Calculated properties

With rev-vdW-DF2, we obtain for a parallel bilayer of MoS2 sliding from AbA BcB to AbA CaC stacking (under a vertical pressure of 4 GPa, sites lettered from the bottom, anions in capitals) (remark: not checked against measurements) a peak interlayer shear stress of 1253 MPa.

Calculations on O vacancy with 2 added H atoms near the monoclinic HfO₂(001)/amorphous SiO₂ interface (m-HfO₂ side of interface 1, defect-interface separation 0.7 Å) with HSE06 (remark: one site in one model) yield a net spin moment (charge state 0) of 0.00 μB.

Calculations on a C atom (bonded to 3 H and C) of intact adsorbed acetic acid on clean Cu(100) surface (θ = 0.99 nm⁻²) with r2SCAN ΔSCF on r2SCAN+rVV10 geometries (remark: the hole is probably overscreened in this small cell; a charge-transfer final state, so the main line may lie higher) yield a core-level C 1s binding energy (from the Fermi level, calibrated to one measured line) of 286.36 eV.

With harmonic transition-state theory on optB88-vdW//rev-vdW-DF2, we obtain for the reaction Ta(NH3)Cp(CO)3* → TaCp(CO)3* + NH3* on N-terminated ε-TaN(10-11) (remark: the same calculation in rev-vdW-DF2 missed its lab check on barriers) a log10 of the forward rate constant in s⁻¹ (200 °C) of 13.0, a log10 of the forward rate constant in s⁻¹ (300 °C) of 13.1, a log10 of the forward rate constant in s⁻¹ (400 °C) of 13.1 and a log10 of the backward rate constant in s⁻¹ (300 °C, per site at unit coverages) of -3.2.

With rev-vdW-DF2//r2SCAN+rVV10, we obtain for the reaction Sn-O-H* + SiH(NMe2)3 → Sn-O-SiH(NMe2)2* + HNMe2 (next cycle's ligand exchange; following O-H* + SnCl4 → O-SnCl3* + HCl and then O-SnCl3* + H2O → O-SnCl2(OH)* + HCl and then O-SnCl2(OH)* + H2O → O-SnCl(OH)2* + HCl and then O-SnCl(OH)2* + H2O → O-Sn(OH)3* + HCl; the grafted Sn is bonded to one O and one OH of the surface) on α-cristobalite SiO₂(101) surface with 4.9 single silanol groups/nm² (computational cell spanning 1.63 nm^2) (remark: r2SCAN+rVV10 missed its lab check on barriers; a lower path may exist; the barrier may be largely the molecule's release from another site; the starting surface has a lower form) an activation barrier (from the adsorbed state) of 0.53 eV, a transition-state energy (relative to the separated reactants) of -0.51 eV, a reverse barrier (from the adsorbed products) of 1.45 eV and an overall barrier (largest rise from any state to a later one, desorption included) of 0.70 eV.

Calculations on the reaction CH4* → CH3* + H* on Al/Sc-terminated Al3Sc(111) precovered with 8.6 CH3 per nm² (1.16 nm² cell) with harmonic transition-state theory on RPBE//rev-vdW-DF2 (remark: the reactant is unbound in this method, so this means little) yield a log10 of the forward rate constant in s⁻¹ (200 °C) of -14.4, a log10 of the forward rate constant in s⁻¹ (300 °C) of -10.2 and a log10 of the forward rate constant in s⁻¹ (400 °C) of -7.2.

With rev-vdW-DF2//r2SCAN+rVV10, we obtain for the reaction PH2* → PH* + H* (decomposition of an adsorbed fragment; the group's H moves to a surface Si atom that is three or more bonds from its site, and its P atom bonds to a surface Si atom that is bonded to its site) at two neighbouring rebonded atoms at a step's foot (Si-PH2 and Si-H) on otherwise clean Si(001)-2×1 with rebonded SB steps (4.73 nm² cell) (remark: r2SCAN+rVV10 missed its lab check on barriers; a bare dimer is flat rather than buckled in some state; a spin crossing wasn't calculated; its electronic state is in doubt; the steps were kept buckled, though a level form with spins is lower in some methods) an activation barrier of 1.09 eV and a reverse barrier of 1.46 eV.

Calculations on HF-induced Si–H bond rupture in SiH₂(OH)-H in aqueous media (3 added explicit waters, c(etchant) = 1 mol/L, along the associative path) with PBE0-D3(BJ)/SMD//B3LYP-D4 (remark: this method missed its lab check; the change with temperature is unreliable) yield a log10 of the Eyring rate per bond in s⁻¹ (80 °C, 1 mol/L of etchant) of 3.3.

With PBEsol on HSE06 geometries, we obtain for a Si dangling bond (backed by three N) (charge +1; 4.9 Å into the amorphous Si3N4 from the interface at the N face (000-1) of GaN; nearest its centre are Si at 0.0 Å, N at 1.6 Å and N at 1.6 Å) in a stack of GaN/Si₃N₄ heterostructure formed on the polar surfaces of GaN (remark: atoms' shifts narrowly missed their lab check; one small model of the interface) an initial-state Si 2p binding-energy shift caused by the defect (one atom 3.2 Å from the defect's centre) of 0.55 eV, an initial-state N 1s binding-energy shift caused by the defect (one atom 3.2 Å from the defect's centre) of 0.43 eV, an initial-state N 1s binding-energy shift caused by the defect (one atom 3.6 Å from the defect's centre, the lower in value of 2 sorts there) of 0.40 eV and an initial-state N 1s binding-energy shift caused by the defect (one atom 3.6 Å from the defect's centre, the higher in value of 2 sorts there) of 0.53 eV.

With transition-state theory with Eckart tunneling on PBE0-D3(BJ)//ωB97X-D3(BJ), we obtain for the gas-phase protolysis TaH3Cp2 + HBr → TaH2Cp2Br + H2 (remark: the same calculation in ωB97M-V missed its lab check on rates) a log10 of the rate constant in cm³ molecule⁻¹ s⁻¹ (100 °C, high-pressure limit) of -19.6, a log10 of the rate constant in cm³ molecule⁻¹ s⁻¹ (200 °C, high-pressure limit) of -18.1, a log10 of the rate constant in cm³ molecule⁻¹ s⁻¹ (300 °C, high-pressure limit) of -17.0 and a log10 of the rate constant in cm³ molecule⁻¹ s⁻¹ (400 °C, high-pressure limit) of -16.3.

With ωB97X-D3(BJ), we obtain for the transition state for formation of Rh(SiCl₃)Cl₂ and HCl from RhCl₃ and SiHCl₃ by homogeneous vapor-phase silylation (reaction path with 2S+1 = 1) a magnitude of the imaginary frequency of 540 cm-1, a Rh-H distance (additional bond between the two reactants) of 1.54 Å, a Rh-H Mayer bond order (additional bond between the two reactants) of 0.57, a Rh-Cl distance (additional bond between the two reactants) of 2.52 Å, a Rh-Cl Mayer bond order (additional bond between the two reactants) of 0.42 and a total Hirshfeld charge on the first reactant's atoms of -0.35 e.

With rev-vdW-DF2, we obtain for an ordered monolayer of the carboxylic acid C12H25NO2 (R-COOH → RCOO* + H*, R = 11-aminoundecyl, H* on a surface anion) on uncoated rutile-phase TiO₂(110) (remark: not checked against measurements; sensitive to the slab's thickness; a small difference, which magnifies errors; at one density or more, not every molecule is bonded to the surface; at one density or more, protons moved, so the layer isn't quite the equation's product) a reaction energy per added molecule (on going from 3.49 to 5.23 per nm², negative if favourable) of -1.8 eV.

Calculations on the aqueous cleavage of the Si-N bond of SiF3-N(CH3)SiH3 (a cluster model of SiCN) by water (3 further explicit waters, in pure water, associative path) with ωB97M-V/SMD//B3LYP-D4 (remark: this method missed its lab check; no saddle was found, so a constrained structure stands in for it) yield a Gibbs energy of the third transition state relative to the separated reactants (Si-N breaks, 25 °C) of -12.9 kJ/mol.

Calculations on an N atom (bonded to 6 Ti at 2.05 to 2.20 Å; bonded to the added Ti; in the electrode's outer plane) at Ti on Hf's site (2.1 Å into the amorphous HfO2 from the electrode's outer plane) in a stack of amorphous HfO2 between TiN(001) electrodes with r²SCAN (remark: one small model of the interface; the stack has a lower, rebuilt form) yield a Bader charge of N (ground state) of -1.85 e.

With HSE06, we obtain for a Si dangling bond (backed by three O) with added Br near the interface of SiO2 on the polar faces of 4H-SiC (4.6 Å into the amorphous SiO2 from interface 1, the Si face, (0001), of 4H-SiC against SiO2) (remark: one site in one model; the site was built around H, so may be tight; a lower structure may be missing; not checked against measurements) a binding energy (positive if bound) relative to a free Br atom (charge 0 before and after) of 3.79 eV, a binding energy (positive if bound) relative to a free Br atom (Fermi level at the VBM of 4H-SiC) of 1.72 eV, a binding energy (positive if bound) relative to a free Br atom (Fermi level at mid-gap of 4H-SiC) of 3.29 eV and a binding energy (positive if bound) relative to a free Br atom (Fermi level at the CBM of 4H-SiC) of 3.76 eV.

With r2SCAN+rVV10 on rev-vdW-DF2 geometries, we obtain for an ordered monolayer of the phosphonic acid C8H19O3P (R-PO(OH)2 → RPO3H* + ½ H2, R = octyl) on bare Nb(110) surface (5.21 molecules/nm², 2 per cell) (remark: this kind of calculation missed its lab check; such changes were mostly too negative) a change in work function on coating of -2.72 eV.

With HSE06, we obtain for the Zn-Li pair (ZnGa–LiGa) in α-GaN (total magnetic moment 1 μB for q = -2 and 0 μB for q = -3) (remark: the pair isn't bound at some charges) a transition level above valence band (-2/-3) of 2.00 eV and a transition level below conduction band (-2/-3) of 1.21 eV.

With HSE06 at r2SCAN's lattice, we obtain for N on P's site next to Si on Ga's site in zinc-blende GaP in F-43m (charge 0, C3v symmetry, local vibrational mode: the highest of 2, shared by the defect's N and Si) a harmonic wavenumber (64-site cell, one k-point) of 565 cm-1.

Calculations on a Ti atom (bonded to 1 H at 1.79 Å, 3 N at 2.06 to 2.12 Å and 1 O at 2.54 Å; bonded to the added H; in the electrode's outer plane that the polarization points away from) at interstitial H (1.8 Å into the orthorhombic Hf0.5Zr0.5O2 from the electrode's outer plane that the polarization points away from) in a stack of orthorhombic-phase Hf₀.₅Zr₀.₅O₂ with TiN(111) top and bottom electrodes with PBEsol ΔSCF on r2SCAN geometries (remark: atoms' shifts narrowly missed their lab check; one small model of the interface; the stack's own moments are left out) yield a core-level Ti 2p binding-energy shift (relative to the same atom without the defect) of 0.12 eV, an initial-state part of the Ti 2p shift (relative to the same atom without the defect) of 0.03 eV and a final-state (screening) part of the Ti 2p shift (relative to the same atom without the defect) of 0.09 eV.

Calculations on an O atom (bonded to 4 In; 3.00 Å from the defect) at an O vacancy holding one H (charge -1; as H on metal; the missing O was bonded to 3 In and 1 Ga; nearest metals In at 1.8 Å, Ga at 1.9 Å, In at 2.4 Å, In at 2.8 Å and In at 3.4 Å) in amorphous In-Ga-Zn-O (In:Ga:Zn = 10:1:1) with HSE06 on r2SCAN geometries (remark: such values missed their lab check; a learned potential made the glass; it may ionize in a larger cell; metals trap two of the electrons, and in HSE06 such forms are almost never as stable as charge +1) yield a quadrupole coupling C_Q of ¹⁷O of 2.25 MHz.

With HSE06, we obtain for the H-Al pair (Hᵢ–Al_Zr) in baddeleyite (ZrO₂) (charge -1, spin 1/2, about C1 symmetry, nucleus: Zr with 7 O at 2.08 to 2.41 Å, with the most spin) (remark: not checked against measurements; this charge is never the stable one) a quadrupole coupling eQVzz/h of ⁹¹Zr of -32.6 MHz and a field-gradient asymmetry η of 0.84.

With HSE06, we obtain for a Si vacancy near the Al₂O₃/4H-SiC(0001) interface (in 4H-SiC, 3.3 Å from interface 1 on the Si face (0001) facing Al₂O₃, bonded to 4 C) (remark: one site in one model; the defect moves or rebonds away from this site; this method missed its lab check) a transition level above valence band of amorphous Al2O3 (+1/-1) of 3.65 eV and a transition level below conduction band of amorphous Al2O3 (+1/-1) of 1.78 eV.

With r2SCAN+rVV10, we obtain for a Ge atom (in GeH; bonded to H, and to 3 Pt of the surface) of reacted GeH4 (split into GeH (on Pt) and 3 × H (on Pt)) on clean Pt(111) surface (θ = 0.94 nm⁻²) (remark: other products may be lower) a bond length Ge-H of 1.53 Å, a bond length Ge-Pt (to the surface) of 2.37 Å and a height above the adsorbate-free surface's top heavy atom of 1.8 Å.

With r²SCAN, we obtain for polar o-Hf₀.₅Zr₀.₅O₂ with 6.25% of the cations replaced by Er and 1.56% of the O sites left vacant as compensation (epitaxially strained to the (001) plane of the polar phase at -2% biaxial strain, in its own lowest-energy orientation, single Hf₁₅Zr₁₅Er₂O₆₃ SQS) (remark: not checked against measurements) a shortest edge of the pseudocubic cell of 4.964 Å, a middle edge of the pseudocubic cell of 5.171 Å and a longest edge of the pseudocubic cell of 5.299 Å.

Calculations on interstitial Al (Alᵢ) in zinc-blende InAs (N_defect = 1e20 cm^-3, charge state +3, free-carrier scattering omitted) with HSE06 (partly with r2SCAN force constants) + T-matrix and Boltzmann transport (remark: the same calculation in r2SCAN missed its lab check on dopants that give free carriers; the defect's scattering is probably a little low) yield a lattice thermal conductivity at 200 K of 21.1 W/(m K), a lattice thermal conductivity at 400 K of 11.6 W/(m K) and a lattice thermal conductivity at 600 K of 7.91 W/(m K).

Calculations on H elimination from adsorbed Ru(dmpd)2, Ru(dmpd)2* → Ru(CH₃C(CH₂)CHC(CH₂)CH₂)(dmpd)* + H*, on Ru(101̄5) at a NH precoverage of 5.9 nm⁻² (1.69 nm² cell, dmpd: 2,4-dimethylpentadienyl) with rev-vdW-DF2 (remark: the layer rearranges into a higher form than its reference, and a lower one may exist; the search may have missed a lower arrangement of the layer) yield a C-H distance in the transition state (breaking bond) of 1.44 Å, a magnitude of the transition state's imaginary frequency (rigid slab) of 858 cm-1, a net Bader charge on the adsorbate in the transition state of -0.73 e and a zero-point correction to the forward barrier of -0.09 eV.

Calculations on gaseous FeI(CO) (name: carbonyliodoiron) with binary-encounter-Bethe (BEB) theory on G0W0 levels//ωB97X-D3(BJ) (remark: not checked against measurements) yield a peak total electron-impact ionization cross section of 12.0 Å² and an electron energy at the peak of the ionization cross section of 76 eV.

With HSE06 on r2SCAN geometries, we obtain for a Ga atom (bonded to 4 O; 3.18 Å from the defect) at interstitial H (charge +1; as a hydroxyl; nearest metals Ga at 2.4 Å, Zn at 2.5 Å, Ga at 3.0 Å, Ga at 3.1 Å and Ga at 3.2 Å) in amorphous ternary oxide containing gallium and zinc in a mole ratio of 5 to 1 (remark: such values missed their lab check; a learned potential made the glass) a quadrupole coupling C_Q of ⁷¹Ga of 22.6 MHz.

Calculations on N2O adsorbed on Rh(111) precovered with 1.9 (Cp) per nm² (1.57 nm² cell) with optB88-vdW//rev-vdW-DF2 (remark: the same calculation in rev-vdW-DF2 missed its lab check on clean surfaces; the clean surface's cell may differ in width) yield a change in adsorption energy from the clean surface (positive if weaker) of -0.28 eV.

With HSE06, we obtain for a single-atom Cl adsorbate on free-standing puckered GeSe monolayer (remark: one charge is never the lowest in HSE06 (negative U); such values missed their lab check) a transition level above valence band (+1/0) of 0.69 eV, a transition level below conduction band (+1/0) of 1.22 eV, a transition level relative to the vacuum level (+1/0) of -4.43 eV, a transition level above valence band (0/-1) of 0.59 eV, a transition level below conduction band (0/-1) of 1.32 eV and a transition level relative to the vacuum level (0/-1) of -4.53 eV.

With HSE06, we obtain for interstitial H next to vanadium on the Si site in 4H-SiC in P6₃mc, no. 186 (4H polytype, charge 0, spin 1, on the quasi-cubic site of Si, about Cs symmetry, nucleus: C with 3 Si at 1.84 Å and 1 V at 1.97 Å, 1.97 Å from the atom with the most spin, mean of 2 alike) a principal ¹³C hyperfine value (smallest in size) of -8.00 MHz, a principal ¹³C hyperfine value (middle in size) of -11.9 MHz, a principal ¹³C hyperfine value (largest in size) of -13.1 MHz and a core-polarization part of the isotropic ¹³C hyperfine coupling of 1.72 MHz.

Calculations on a single interstitial Co atom in a-Ta₃N₅ (charge +2, Fermi level at the gap centre, ⟨lowest-energy site⟩ averaged over the simulation cells) with PBEsol on r2SCAN geometries (remark: not checked against measurements; a learned potential made the glass; the glass settled further in some cells; this method may prefer other sites) yield a solution energy (against bulk Co) of -0.46 eV and a solution energy (against a free Co atom) of -6.28 eV.